{"formula": "CrO4P", "sg": "C2/m, #12", "xc": "r²SCAN", "bulk modulus B [GPa]": 182}
{"formula": "In5Rh6Ta", "sg": "Cmmm, #65", "xc": "GGA-PBEsol", "bulk modulus B [GPa]": 182}